Simulation summary

Within DFT (r2SCAN), a (210)-oriented NiNbGe surface in Pnma, no. 62 (Ge-terminated, with Nb beneath) is found to have a tensile surface stress averaged over directions of 3.1 N/m.

Within r²SCAN with HSE06 band edges, Si vacancy in MgHgSi2P4 in I-4 (site 2d at 0 0.5 0.75) (remark: further charges may be stable) is found to have a transition level above valence band (-2/-4) of 2.07 eV and a transition level below conduction band (-2/-4) of 0.13 eV.